## LaFe2AsN (Cmcm)
r²SCAN results
La-site V_zz: 8.01 ×10²¹ V/m²
quadrupole asymmetry parameter for lanthanum: 0.01
magnitude of C_Q(La): 39.9 MHz
highest ν_NQR(La): 8.55 MHz
Fe-site V_zz: 1.49 ×10²¹ V/m²
quadrupole asymmetry parameter for iron: 0.86

## C4H6O2N2 (P2_1/c)
r2SCAN+rVV10 results
VB1–VB2 splitting: 0.00 eV

## Cs2Ag2PdBr6 (C2/m)
r2SCAN+rVV10 results
conduction-band effective mass: 4.70 mₑ

## Pt2VGa (P4/mmm)
r²SCAN results
L*: 78
a* value: -1
b* value: -3
colour coordinate C* (CIELAB): 3